DFT results

compound  method  remark  Ead at the lower side of the step edge (isolated-atom reference, negative = stable) [eV]
a single Mo adatom at a B step (with a triangular microfacet) of Cu(111)  r²SCAN+rVV10  this method missed its lab check on metal adatoms; the adatom is metastable, as it's lower once it enters or rearranges the surface  -3.328
single Mo adatom at an Cu-substituted close-packed step of Mo(110), with every second edge atom replaced by Cu  r²SCAN+rVV10  this method missed its lab check on metal adatoms; the adatom is metastable, as it's lower once it enters or rearranges the surface; the slab's magnetism may be an artefact; the added element's arrangement is assumed  -5.422
single Ir adatom at a B-type step on Ir(111) with 50% Mn in the edge row, at every other site  r²SCAN+rVV10  this method missed its lab check on metal adatoms; the adatom is metastable, as it's lower once it enters or rearranges the surface; the added element's arrangement is assumed  -6.485
a single Rh adatom at an A step (with a square microfacet), with Si in every second site of its edge, of Rh(111)  RPBE  the same calculation in r2SCAN+rVV10 missed its lab check on metal adatoms; the adatom is metastable, as it's lower once it enters or rearranges the surface; the added element's arrangement is assumed  -4.844
lone Cu adatom on stepped Ru(0001) at the B step (triangular microfacet)  r²SCAN+rVV10  this method missed its lab check on metal adatoms; the slab's magnetism may be an artefact  -4.159